Calculated properties

formula  symmetry  functional  result
Au<sub>2</sub>TlPb<sub>2</sub>Sn  P-4m2  DFT (PBEsol)  density 11.83 g/cm³; states at Fermi level 0.45 per eV per atom
Li<sub>2</sub>In<sub>3</sub>  I4<sub>1</sub>/amd  r2SCAN, for the best-conducting or the mean polarisation  energy of the lowest plasmon for the best-conducting or the mean polarisation 1.61 eV